Q: What does r2SCAN+rVV10 give for CsInPbSe3 (space group Cmcm)?
A: The magnetic moment is 0.0 μB/atom.

In the lab, MnFe2O4 (Fd-3m) shows a saturation moment per atom of 0.714 μB (extrapolated to 0 K).
Task: estimate the r2SCAN+U result for MnFe2O4 (Mn ferrite) (space group Ima2).
Answer: magnetic moment 0.0 μB/atom

Task: estimate the r2SCAN+rVV10 result for CsTlPb2F6 (space group Pmc21).
Answer: magnetic moment 0.0 μB/atom

Task: estimate the DFT (r2SCAN) result for NbO6Rb2Ru (space group R-3).
Answer: magnetic moment 0.0 μB/atom

Task: estimate the r2SCAN+rVV10 result for Cs6Fe4O7Te2 (space group P-3m1).
Answer: magnetic moment 0.0 μB/atom

Q: What does r2SCAN+rVV10 give for HgTa3Te6 (space group P-3m1)?
A: The magnetic moment is 0.0 μB/atom.

Q: What does r2SCAN+rVV10 give for SrNiN (space group Pnma)?
A: The magnetic moment is 0.0 μB/atom.

Q: What does r2SCAN+rVV10 give for AgCsHgTe2 (space group I-4m2)?
A: The magnetic moment is 0.0 μB/atom.